| crystal | space group | case | functional | remark | net spin moment of the cell [μB] | largest spin moment on one atom [μB] |
|---|---|---|---|---|---|---|
| Al2B6N5P3 | P3m1 | S substituting for P (site 1 of 3), 16.7% S substitution | r2SCAN meta-GGA | doubtful | 0.187 | 0.020 |